First-principles data

Task: estimate the DFT-r2SCAN result for the (001) surface of Mn2SiO4 in Fddd.
Answer: surface energy per unit area 0.85 J m-2

Task: estimate the DFT-r2SCAN result for the (112) surface of Fe$_{4}$CoPt$_{2}$Ga in P4/mmm, tetragonal.
Answer: surface energy per unit area 1.83 J m-2

Q: What does DFT-r2SCAN give for the (10-10) surface of Mg3Co2Ru in P-3m1?
A: The surface energy per unit area is 1.13 J m-2.

Q: What does DFT-r2SCAN give for the (110) surface of Sc3Fe2RuGa9 in P4/mmm?
A: The surface energy per unit area is 1.35 J m-2.

Q: What does DFT-r2SCAN give for the (111) surface of MnCoIrSi in F$\bar{4}$3m, cubic?
A: The surface energy per unit area is 2.28 J m-2.

Task: estimate the DFT-r2SCAN result for the (100) surface of Cu$_{2}$MgIn$_{2}$S$_{5}$ in Cm, monoclinic (remark: may be polar).
Answer: surface energy per unit area 0.67 J m-2

Task: estimate the DFT-r2SCAN result for the (110) surface of Cs$_{5}$CuGe$_{2}$S$_{8}$ in Immm, orthorhombic.
Answer: surface energy per unit area 0.17 J m-2

Q: What does DFT-r2SCAN give for the (110) surface of LiZn$_{2}$InTe$_{4}$ in I$\bar{4}$, tetragonal (remark: may be polar)?
A: The surface energy per unit area is 0.38 J m-2.

Q: What does DFT-r2SCAN give for the (116) surface of ThFe$_{2}$Ge$_{2}$ in I4/mmm, tetragonal?
A: The surface energy per unit area is 1.34 J m-2.

Q: What does DFT-r2SCAN give for the (10-14) surface of LiNbO3-type FeInO3 in R3c?
A: The surface energy per unit area is 1.38 J m-2.

Q: What does DFT-r2SCAN give for the (2$\bar{1}$$\bar{1}$3) surface of AgTeO$_{3}$ in R3, rhombohedral (remark: perhaps lowered by a distortion)?
A: The surface energy per unit area is 0.22 J m-2.

Q: What does DFT-r2SCAN give for the (011) surface of ordered Cu$_{2}$Te$_{0.5}$Se$_{2.5}$ in Pmmn, orthorhombic?
A: The surface energy per unit area is 0.29 J m-2.

Q: What does DFT-PBEsol give for the (110) surface of Ta3Ru4Ge in Im-3m?
A: The surface energy per unit area is 1.67 J m-2.

Task: estimate the DFT-r2SCAN result for the (100) surface of Fe$_{7}$Si in Pm$\bar{3}$, cubic.
Answer: surface energy per unit area 2.16 J m-2

Q: What does DFT-r2SCAN give for the (110) surface of FeGeSi in Cmce (no spin)?
A: The surface energy per unit area is 1.48 J m-2.

Q: What does DFT-r2SCAN give for the (102) surface of Co$_{4}$NiIr$_{5}$ in Amm2, orthorhombic?
A: The surface energy per unit area is 2.58 J m-2.

Task: estimate the DFT-r2SCAN result for the (111) surface of half-Heusler MnNiAs.
Answer: surface energy per unit area 1.44 J m-2

Q: What does DFT-r2SCAN give for the (100) surface of ZnGe$_{4}$(NH$_{3}$)$_{2}$S$_{9}$ in I2$_{1}$2$_{1}$2$_{1}$, orthorhombic?
A: The surface energy per unit area is 0.14 J m-2.

Task: estimate the DFT-r2SCAN result for the (301) surface of ordered LiHg$_{0.5}$Zn$_{0.5}$I$_{2}$ in I$\bar{4}$2m, tetragonal (remark: perhaps lowered by a distortion).
Answer: surface energy per unit area 0.02 J m-2

Q: What does r²SCAN+U give for the (110) surface of Al$_{2}$VO$_{4}$ in P4$_{1}$22, tetragonal?
A: The surface energy per unit area is 1.71 J m-2.

Q: What does DFT-r2SCAN give for the (105) surface of IrB in I4$_{1}$md, tetragonal?
A: The surface energy per unit area is 1.92 J m-2.

Task: estimate the DFT-r2SCAN result for the (116) surface of CrRu$_{4}$Ga$_{3}$ in I4/mmm, tetragonal.
Answer: surface energy per unit area 2.22 J m-2

Q: What does DFT-r2SCAN give for the (121) surface of LaWO$_{3}$ in Pnma, orthorhombic?
A: The surface energy per unit area is 1.21 J m-2.

Task: estimate the DFT-r2SCAN result for the (101) surface of VAsO$_{5}$ in P1, triclinic (remark: may be polar).
Answer: surface energy per unit area 0.48 J m-2

Q: What does DFT-r2SCAN give for the (100) surface of CaY$_{2}$O$_{4}$ in Fd$\bar{3}$m, cubic (remark: may be polar)?
A: The surface energy per unit area is 1.60 J m-2.

Task: estimate the DFT-r2SCAN result for the (110) surface of HgCd2 in I4/mmm.
Answer: surface energy per unit area 0.34 J m-2

Task: estimate the DFT-r2SCAN result for the (011) surface of AlTe$_{2}$I in I2$_{1}$2$_{1}$2$_{1}$, orthorhombic.
Answer: surface energy per unit area 0.09 J m-2

Q: What does DFT-r2SCAN give for the (120) surface of ordered Mg$_{0.25}$Zn$_{0.75}$Se in Pmn2$_{1}$, orthorhombic?
A: The surface energy per unit area is 0.40 J m-2.

Q: What does DFT-r2SCAN give for the (331) surface of MgZrIrAl in F-43m (remark: may be polar)?
A: The surface energy per unit area is 1.79 J m-2.

Q: What does r²SCAN+rVV10 give for the (02$\bar{2}$1) surface of CsZr$_{3}$F$_{13}$ in R$\bar{3}$m, rhombohedral (remark: perhaps lowered by a distortion)?
A: The surface energy per unit area is 0.43 J m-2.

Task: estimate the r²SCAN+rVV10 result for the (100) surface of Cr2Mn3 in I4/mmm.
Answer: surface energy per unit area 2.01 J m-2

Task: estimate the DFT-r2SCAN result for the (001) surface of V$_{3}$Mn$_{3}$C$_{4}$ in C2/m, monoclinic.
Answer: surface energy per unit area 1.42 J m-2